First-principles data

* BeCu2SnTe4 (I-4, #82), -1.6% uniaxial strain along [100]: HISS volume 26.8 Å^3/atom
* MnRh2Al3 (P4/mmm), +1.5% biaxial strain in the (001) plane: PBEsol+DMFT computed E_gap 0.00 eV
* VSn2S3Se3 (R3, #146), +2.4% biaxial strain in the (0001) plane, other dimensions held: MS-PBEl density of electronic states g(E) within roughly 0.2 eV on either side of the Fermi level 0.284 states/eV per atom
* Ni2AuSn2 (P3m1, #156), at 9 GPa: HSE06 computed E_gap 0.00 eV
* Ca2TiO4 (I4/mmm, #139): PBEsol maximum zone-centre phonon frequency ω_max of the modelled cell 881.5 1/cm
* CsYSe2 (P-3m1, #164): PBEsol electron band mass 0.46 m₀
* Ti5Mo3 (P4/mmm, #123): r2SCAN-L volume 16.4 Å^3/atom
* MgTaCu2 (Fm-3m, #225): HSE06 computed E_gap 0.00 eV
* Sn7Ge3PbSi (P3m1, #156): HSE12 computed E_gap 0.00 eV
* ZnGaAsS (R3m): RPA@r2SCAN enthalpy of formation -0.73 eV/atom
* RbScO2 (P63/mmc, #194), +1% uniaxial strain along [1-100]: HSE06 (remark: without LO-TO splitting) highest phonon wavenumber at q = 0 (without LO–TO splitting) 607 1/cm
* Heusler ZrNi2In: AM05 density of electronic states g(E) within roughly 0.2 eV on either side of the Fermi level 0.800 states/eV per atom, mean Fermi velocity ⟨v_F⟩ 3.353 10⁵ m/s
* Mg2Cd2S3Se (P3m1): HISS computed E_gap 2.77 eV
* Li2AgPSe4 (I-42m, #121): r²SCAN m_h* (harmonic average over directions) 0.970 m₀, maximum zone-centre phonon frequency ω_max of the modelled cell 421.4 1/cm
* ScInSe2 (R-3m, #166): r²SCAN computed smallest valence-to-conduction band gap at the same k-point 0.963 eV
* Ag8Al (I4/mmm, #139), +1.5% biaxial strain in the (110) plane: r2SCAN+SOC density of electronic states g(E) within roughly 0.2 eV on either side of the Fermi level 0.268 states/eV per atom, E(ε) − E(0) 2.362 meV per atom, average in-plane stress (tensile positive) 1.244 GPa